DFT results

Calculations on Ba4AmO5 (I4) with r²SCAN yield a calculated electronic band gap of 0.00 eV.